According to PBEsol on HSE06 geometries, the gold–sodium complex (Au_Si–Na_i) in Si (charge -1, spin 1/2, about C1 symmetry, nucleus: Na with 9 Si at 2.52 to 2.78 Å and 1 Au at 2.57 Å, part of the defect, 2.77 Å from the atom with the most spin) (remark: the isotropic part lacks core polarization) has an isotropic part of the sodium-23 hyperfine tensor of -0.83 MHz and an axial component (A∥ − A_iso)/2 of the sodium-23 hyperfine tensor of 1.15 MHz.